* Ga2AsN (space group P-4m2): r²SCAN E_mix (ref. GaN and GaAs, both F-43m) 347 meV per atom